Calculated properties

At the DFT-r2SCAN level, the (110) Pt3Au surface (Pmmm) (6.9-Å-thick slab) shows an average nearest-neighbor distance of 2.696 Å, a slab thickness between the outermost nuclei of 5.075 Å and a minimum distance between any two atoms of 2.652 Å.
According to DFT-r2SCAN, the (110) In2GeSTe2 surface (I4mm) (8.9-Å-thick slab) has an average nearest-neighbor distance of 2.728 Å, a slab thickness between the outermost nuclei of 6.728 Å and a minimum distance between any two atoms of 2.319 Å.
According to DFT-HSE06, the (100) RuPS surface (P21/c) (16.0-Å-thick slab) has an average nearest-neighbor distance of 2.220 Å, a slab thickness between the outermost nuclei of 14.00 Å and a minimum distance between any two atoms of 2.178 Å.
According to DFT-r2SCAN, the (100) Au2AgIn surface (I-4m2) (4.1-Å-thick slab) has an average nearest-neighbor distance of 2.817 Å, a slab thickness between the outermost nuclei of 2.716 Å and a minimum distance between any two atoms of 2.757 Å.
According to DFT-PBEsol, the (10-11) Fe2Sb3 surface (R-3c) (5.2-Å-thick slab) has an average nearest-neighbor distance of 2.532 Å, a slab thickness between the outermost nuclei of 4.201 Å and a minimum distance between any two atoms of 2.364 Å.
At the DFT-r2SCAN level, the (010) surface of Au7Ag5 (C2/m) (4.3 Å film) shows an average nearest-neighbor distance of 2.831 Å, a slab thickness between the outermost nuclei of 2.862 Å and a minimum distance between any two atoms of 2.814 Å.
According to DFT-r2SCAN, the (11-20) Ti4C2SSe surface (P-6m2) (4.8-Å-thick slab) has an average nearest-neighbor distance of 2.173 Å, a slab thickness between the outermost nuclei of 4.312 Å and a minimum distance between any two atoms of 2.023 Å.
According to DFT-r2SCAN, the (110) surface of RhBi4 (P4/nbm) (6.6 Å film) has an average nearest-neighbor distance of 2.745 Å, a slab thickness between the outermost nuclei of 5.616 Å and a minimum distance between any two atoms of 2.738 Å.